Compound  Symmetry  Method  Conduction-band density of states effective mass [m0]  Effective electron mass mn* in the direction of lowest mass [m0]  Electron effective mass in the heaviest direction [m0]  Splitting between the lowest and next conduction bands at the conduction band minimum [eV]  Hole density-of-states effective mass [m0]  Smallest principal effective mass of holes [m0]
Cu3Ga4AsSe6  R3  r²SCAN  0.08  0.09  0.09  2.27  2.32  0.75
Cd7Se6Cl2  P-4m2  r2SCAN+rVV10  0.14  0.13  0.17  1.08  2.35  0.66